Calculated properties

| compound | symmetry | case | functional | remark | result |
|---|---|---|---|---|---|
| anatase (TiO2) | - | Fe_Ti defect, charge 0, spin 2, about D2d symmetry, nucleus: Ti with 6 O at 1.89 to 2.01 Å, 3.78 Å from the atom with the most spin, mean of 4 alike | HSE06 | hardly checked against measurements for such a metal | ⁴⁷Ti Fermi contact term a_iso -0.42 MHz; ⁴⁷Ti anisotropic hyperfine coupling b (A∥ = a + 2b) -0.16 MHz |
| amorphous InGaZnO4 with a low mass density of 5.24 g cm⁻³ | - | Zn atom (bonded to 4 O; 2.78 Å from the defect) at interstitial H (charge -1; as a hydroxyl; nearest metals Ga at 2.4 Å, Zn at 2.8 Å, In at 2.9 Å, Ga at 3.0 Å and Ga at 3.2 Å) | LAK on r2SCAN geometries | such values missed their lab check; a learned potential made the glass; it may ionize in a larger cell; metals trap two of the electrons, and in HSE06 such forms are almost never as stable as charge +1; includes a lasting rearrangement of the glass | ⁶⁷Zn NQCC (C_Q) -33.0 MHz |
| α-cristobalite SiO2(101) with 4.9 single silanols per nm² | - | Cl atom (in Cl4W; bonded to W; Cl-W 2.25 Å; one of 2 alike) of the adsorbed product of the step O-H* + WCl5 → O-WCl4* + HCl, coverage 0.61 per nm² | r2SCAN+rVV10 | the product may have lower forms | height along the surface normal, measured from the adsorbate-free slab's topmost heavy atom 2.4 angstrom |
| GaAs(001)-β2(2×4), clean | - | reaction AsH3(g) → AsH2* + H* (dissociative adsorption) at the two atoms of one dimer (bare As and bare As), topmost dimer, cell area 2.55 nm² | rev-vdW-DF2//r2SCAN+rVV10 | r2SCAN+rVV10 missed its lab check on barriers; a higher saddle may lie on the way; the adsorbed state is at another site | barrier height referenced to the adsorbed state 2.00 eV |
| interstitial H near the interface of Si3N4 on Si(001) | - | 2.1 Å into the Si from interface 1, bonded to 1 Si at charge +1, bonded to 1 Si at charge -1 | r²SCAN | one site in one model; shallow levels aren't counted; its depth differs with its charge | thermodynamically stable charge state with the Fermi level at the Si valence band maximum 1 e; charge state of lowest formation energy at the Si conduction band minimum 0.00 e |
| IrAl | Pm-3m | N atoms randomly occupying interstitial sites, 2.8 per 100 lattice sites, initial site selected by a machine-learning potential | PBEsol | the interstitials may not be on their most stable site; many interstitials left their starting site | calculated density 13.4 g cm⁻³; (V − V_perfect)/V_perfect at equal number of lattice sites (uncertainty ≥ 0.5 pp) 2.2 % |
| amorphous In-Ga-Zn oxide (In:Ga:Zn = 1:1:2) | - | O atom (neighbours Zn at 1.94 Å (which has 4 O), Zn at 2.10 Å (5 O), In at 2.18 Å (5 O), In at 2.30 Å (6 O)), defect-free, quenched sample 3, 1 eV broadening, energy scale calibrated to ZnO's measured peak | LAK with a full core hole on r2SCAN geometries | not checked against measurements; a learned potential made the glass | absolute height of the 1st of 2 peaks in the oxygen K-edge absorption spectrum 0.75 Mb; absolute height of the 2nd of 2 peaks in the oxygen K-edge absorption spectrum 1.12 Mb |
| HF···Si(OH)(OSiH3)3 product complex formed from H2O and SiF(OSiH3)3 in the gas phase | - | singlet; second reactant: a molecular model of a fluoride; surface modeled: silica | ωB97X-D3(BJ) | - | scissile H–O bond distance 1.67 angstrom; H-O MBO (bond broken on reaction) 0.09; scissile Si–F bond distance 3.20 angstrom; Si-F MBO (bond broken on reaction) 0.07; d(H–F) for the bond formed by the reaction 0.95 angstrom; bond order (Mayer) of the H–F bond formed on going from reactants to products 0.89 |
| amorphous In-Ga-Zn oxide (In:Ga:Zn = 4:2:3) | - | O atom (bonded to 2 In and 1 Zn; 1.86 Å from the defect) at interstitial H (charge +1; as a hydroxyl; nearest metals Zn at 2.4 Å, Zn at 2.5 Å, Zn at 2.6 Å, In at 2.8 Å and In at 3.6 Å) | r²SCAN | not checked against measurements; a learned potential made the glass; includes a lasting rearrangement of the glass; without the cell's charged background, about 0.2 eV higher per unit of positive charge; with the core hole its sign may differ | initial-state ΔBE(O 1s) vs. the O mean in the defect-free film -0.30 eV; O 1s binding energy shift without final-state effects, relative to the same atom in the absence of the defect -0.10 eV |
| P-4m2 Si3Ge with 7.5×10²⁰ As atoms/cm³ occupying 6.25% of the Ge positions | - | ordered alloy supercell, periodic charge-neutral doping, pristine r2SCAN lattice constants, SOC not included | LAK on r2SCAN geometries | the same calculation in HSE06 missed its lab check; the sampled k-points may miss some valleys | m*_opt (undoped host + jellium, same electron concentration) 0.456 m₀; unscreened plasma frequency of the undoped host with the same number of electrons in a jellium background 1.51 eV |
| the aqueous cleavage of the Si-O bond of Si(OH)3-OSiH3 (a cluster model of SiO2) by acid hydrolysis with H3O⁺ | - | 2 further explicit waters, etchant at 1 mol/L, associative path | PBE0-D3(BJ)/SMD//B3LYP-D4 | this method missed its lab check; the change with temperature is unreliable; probably too high, as the hydronium must stay beside the bond | log10 k (Eyring, per bond, k in s⁻¹, 80 °C, 1 M etchant) -0.7; log10 k (Eyring, per bond, k in s⁻¹, 160 °C, 1 M etchant) 0.2 |
| gas-phase reaction WO2(NEtMe)2 → WO2(NEtMe) + NEtMe | - | - | ωB97M(2)//PBE0-D3(BJ) | not checked against measurements | BDE_298 372.8 kJ/mol |
| gaseous RuI(CO)⁻ | - | triplet, anion of: carbonyliodoruthenium | PBE0-D3(BJ)//ωB97X-D3(BJ) | the singlet is spin-contaminated, so the true gap is probably about twice this | Eel(S = 0) − Eel(S = 1) 0.35 eV |
| non-crystalline In–Ga–Zn oxide with [In]:[Ga]:[Zn] = 1:1:4 | - | Zn atom (bonded to 4 O at 1.91 to 2.06 Å), defect-free quenched configuration #2 | r2SCAN with semicore states | such values missed their lab check; a learned potential made the glass | ⁶⁷Zn NQCC (C_Q) 23.6 MHz |
| the 180° domain wall on (10-10) in wurtzite GaN | - | the zigzag inversion boundary IDB*, at -2% biaxial strain across the polar axis | LDA on r2SCAN+rVV10 geometries | not checked against measurements | γDW 391.9 mJ/m²; domain-wall motion barrier per unit wall area 675.3 mJ/m² |
| amorphous Zr2Al2O7 | - | one He atom, at one cell's lowest site, centred 2.55 Å from the nearest atom of the undisturbed glass, closest contact He to O 2.57 Å | r2SCAN+rVV10 | not checked against measurements; a learned potential made the glass | insertion energy (from the gas phase, negative when bound) 0.11 eV; ΔZPE of dissolution 0.05 eV |
| the gas-phase ion-pair formation e⁻ + RuI(CO)3 → RuI(CO)2⁻ + CO⁺ + e⁻ | - | - | ωB97M-V//ωB97X-D3(BJ) | not checked against measurements; unsure, as CCSD(T) disagrees | minimum energy thermochemically required for the reaction at 0 K 12.91 eV |
| reaction Rh(chd)* → Rh(cyclo[CH2CHCHCHCHCH])* + H* on Rh(111) | - | chd: 1,3-cyclohexadiene | r2SCAN+rVV10//rev-vdW-DF2 | the same calculation in rev-vdW-DF2 missed its lab check; the slab's lower magnetic state isn't used | intrinsic activation energy of the surface step, from the adsorbed reactant 0.51 eV |
| amorphous Ga-Zn oxide (Ga:Zn = 5:1) | - | O atom (bonded to 2 Ga and 1 Zn; to 3 Ga and 1 Zn without the defect; 1.90 Å from the defect) at an O vacancy (charge 0; the missing O was bonded to 3 Ga; nearest metals Ga at 1.5 Å, Ga at 1.6 Å, Ga at 2.2 Å, Ga at 3.4 Å and Ga at 3.7 Å) | HSE06 on r2SCAN geometries | such values missed their lab check; a learned potential made the glass | ¹⁷O quadrupolar coupling constant C_Q 5.40 MHz |
| amorphous Ta2O5 surface with an OH density of 4.7 nm⁻² | - | reaction BuSH → SBu* + H* (by S-H scission; BuSH = butanethiol), 1.27 nm² supercell | ωB97M-V//r2SCAN+rVV10 | r2SCAN+rVV10 missed its lab check on barriers; one patch of a glass that a learned potential made; the slab has a lower form | surface reaction barrier starting from the adsorbed state 0.96 eV; ΔE‡ relative to the separated reactants -0.36 eV |
| Si(111), with one H on each top Si atom | - | etch step (*Si)3SiH + H2O(g) + H2O(g) → (*Si)3Si(OH) + H2(g) + H2O(g) (H2O replacing H, with a second H2O as the proton's relay), 1.15 nm² cell | ωB97M-V//r2SCAN+rVV10 | r2SCAN+rVV10 missed its lab check on barriers | E(TS) − E(adsorbed state) 1.47 eV; saddle-point energy relative to the separated reactants 0.99 eV; backward barrier from the adsorbed product state 1.85 eV; overall energy barrier, desorption included (largest energy rise from any state to any later state) 1.47 eV |
| clean copper (111) surface | - | reaction Hf(NEtMe)4 → Hf(NEtMe)3* + NEtMe* (Hf(NEtMe)4 = tetrakis(ethylmethylamido)hafnium) at a full inhibitor layer of acetic acid (bound by AcOH → C2H3O2* + ½ H2; 6.7 per nm²), less one molecule per cell,, A = 1.48 nm², P = 10 Pa | transition-state theory on rev-vdW-DF2//r2SCAN+rVV10 | not checked against measurements; the inhibitors move aside, over an unknown barrier; with estimated vibrations | log10 of the net rate per site in s⁻¹ at 150 °C, for this reaction in the absence of competing ones -16.9; log10 of the net rate per site in s⁻¹ at 250 °C, for this reaction in the absence of competing ones -14.8; log10 of the net rate per site in s⁻¹ at 350 °C, for this reaction in the absence of competing ones -13.3 |
| a free-standing (112) film of 8 cation layers cut from tetragonal (P42/nmc) ZrO2 | - | indexed on a 3.6 × 3.6 × 5.2 Å cell, with 5 H2O taken up on each face per 37 Å² cell | r2SCAN on r2SCAN+rVV10 geometries | not checked against measurements | total energy of the corresponding bulk phase relative to the bulk m-phase (P21/c) 79.8 meV per cation |
| gas-phase GaHI2 fragmenting into GaI2 and atomic hydrogen | - | - | B2GP-PLYP-D3(BJ)//ωB97X-D3(BJ) | not checked against measurements | bond cleavage energy at 0 K 2.94 eV |
| non-crystalline In–Ga–Zn oxide with [In]:[Ga]:[Zn] = 3:1:2 | - | O atom (bonded to 2 In and 2 Zn; 2.43 Å from the defect) at interstitial H (charge -1; as H on metal; nearest metals Zn at 1.8 Å, In at 1.9 Å, In at 2.8 Å, Zn at 3.1 Å and Ga at 3.3 Å) | HSE06 on r2SCAN geometries | such values missed their lab check; a learned potential made the glass; usually not the lowest form at this charge | ¹⁷O quadrupolar coupling constant C_Q -2.91 MHz |
| Pt3Ga | I4/mcm | r2SCAN-relaxed structure | r2SCAN with spin–orbit coupling + Boltzmann transport with a constant relaxation time | the same calculation in r2SCAN missed its lab check on Hall coefficients for a constant mean free path; the lattice has imaginary phonons at 295 K in one or more functionals; the mean Hall coefficient's sign depends on the scattering that is assumed | initial slope dρ_H/dB of the ordinary Hall resistivity for B ∥ a at 295 K (negative if electron-like) -0.278 ×10⁻¹⁰ m³/C; low-field ordinary RH (295 K, H ∥ c) 2.51 ×10⁻¹⁰ m³/C; directionally averaged low-field Hall coefficient R0 at T = 295 K 0.651 ×10⁻¹⁰ m³/C |
| defect-free O site near the all-amorphous interface of HfO2 on InGaZn4O7 | - | 6.7 Å into the amorphous InGaZn4O7 from interface 1, total charge +1, reaction: O-H → H on another O, sought towards the channel's middle | HISS | one path at one site in one model; not checked against measurements | Ea,rev 0.26 eV |
| intrinsic stacking fault on (111) in a random diamond-cubic Si0.167Ge0.833 alloy | - | no solute enrichment or depletion | HSE06 on r2SCAN geometries | the same calculation in r2SCAN missed its lab check | fault energy γ 63.7 mJ/m² |
| Ruddlesden-Popper phase Sr2TiO4 with 1 La-for-Sr and 1 Na-for-Sr substitutions per 4 formula units | - | lowest arrangement found, stress-free, space group Cm, the ideal Ruddlesden-Popper cell's axes a ≤ b | PBEsol | the same calculation in r2SCAN+rVV10 missed its lab check; the cell is polar, so this may be a frozen ferroelectric's response | soft TO mode frequency for E ∥ a 103 1/cm; ω_soft (E ∥ b) 143 1/cm; ω_soft (E ∥ c) 212 1/cm; fraction of the a-axis ionic permittivity due to the soft mode 0.11; relative contribution of the soft mode to the lattice dielectric constant along b 0.39; Δε_soft/ε_ion along c 0.12 |
| SiClF3* → SiClF2* + F* step on the Si-terminated IrSi(011) slab (axes b < a < c) | - | - | harmonic transition-state theory on r2SCAN+rVV10//rev-vdW-DF2 | the same calculation in rev-vdW-DF2 missed its lab check on barriers | 200 °C forward rate constant, log10(k/s⁻¹) 5.6; 300 °C forward rate constant, log10(k/s⁻¹) 6.7; 400 °C forward rate constant, log10(k/s⁻¹) 7.5; log10 of the reverse rate constant in s⁻¹ at 300 °C, per site at unit coverages -7.1; log10 of the reactive uptake coefficient per gas-surface collision at T = 300 °C -5.8 |
| CoAl | Pm-3m | free-standing (110) slab, 1.2 nm thick,, 6 ML, T = 300 K, I ∥ [001] | RPBE on rescaled PBEsol geometries | not checked against measurements | width-normalised Sharvin conductance GSh/W 10.2 G₀/nm; G_ballistic/A 0.649 ×10¹⁵ S/m²; specific ballistic conductance (G/A) divided by its bulk value 1.39; electrical conductivity normalized to the bulk value for the same constant relaxation time 1.06 |
| CsCl-type LiAg | Pm-3m | - | RPBE | not checked against measurements | Sharvin conductance per unit area through the (001) plane 0.707 ×10¹⁵ S/m²; Sharvin conductance per unit area through the (110) plane 0.684 ×10¹⁵ S/m²; Sharvin conductance per unit area through the (111) plane 0.733 ×10¹⁵ S/m²; orientation-averaged ballistic conductance per unit area 0.707 ×10¹⁵ S/m² |